Computed values

* 4H-SiC (space group P63mc), -1% biaxial strain in the (11-20) plane: GFN1-xTB (tight binding) calculated smallest direct gap 3.122 eV; vs lab value: unstrained SiC (3C, F-43m): smallest direct gap = 5.8 eV (X5v-X1c critical point transition, assigned with band calculation, reflectivity)
* InN2Y (space group P3m1, no. 156): HSEsol calculated smallest direct gap 1.607 eV